Simulation summary

We ran v2-sregTM on an ultrathin sheet of Bi2 In1 Se4 (R-3m, No. 166) (2 layers) and found that its vacuum work function is 4.85 eV.
When an Au2 Ba1 Ga1 Mg1(100) slab (I-4m2, No. 119) (8.9 Å film) is calculated with HSE06, the vacuum work function is 3.14 eV.
When a La4 Sc1(101) slab (I4/mmm, No. 139) (7.2 Å film) is calculated with r2SCAN+SOC, the vacuum work function is 2.78 eV.
When an Ag1 Al2 Au2 La1(10-10) slab (P-3m1, No. 164) (11.5 Å film) is calculated with HSE06, the vacuum work function is 4.31 eV.
When a slab model of the (100) surface of Pt5 Rh1 (about 10 Å thick) is calculated with r2SCAN, the vacuum work function is 5.65 eV.
We ran HSEsol on an Ag5 Al1(10-10) slab (P-62m, No. 189) (4.3 Å film) (remark: doubtful) and found that its vacuum work function is 4.25 eV.
When the (001) surface of TiTaO4 (P21/c) (10.1 Å film) is calculated with PBEsol (remark: doubtful), the vacuum work function is 3.98 eV.
When a Bi-on-Se substitution (Bi_Se) in a sheet of Sb1 Sc1 Se1 Te2 (1 in 4) is calculated with r2SCAN+rVV10 (remark: doubtful), the vacuum work function is 5.23 eV.
We ran r2SCAN+SOC on an Au1 Pd4 Sc5(110) slab (P4/mmm, No. 123) (9.2 Å film) and found that its vacuum work function is 3.55 eV.
When a Si3 Ta1 Ti2(100) slab (P2/m, No. 10) (5.6 Å film) is calculated with TM, the vacuum work function is 3.59 eV.
When a Hf5 Ru4 V1(110) slab (P4/mmm, No. 123) (9.1 Å film) is calculated with HSE06 (remark: doubtful), the vacuum work function is 4.31 eV.
When a Ba1 Cu2 Ga1 S4(100) slab (I-42m, No. 121) (9.5 Å film) is calculated with HSE06 (remark: doubtful: the cell's symmetry or starting geometry may have kept it from a lower structure), the vacuum work function is 5.73 eV.